Simulation summary

According to r2SCAN, rhombohedral Sr4RhO6(02-21) surface (No. 167) (terminated by O (out of Sr2O2) over Sr2Rh) has a WF of 3.08 eV.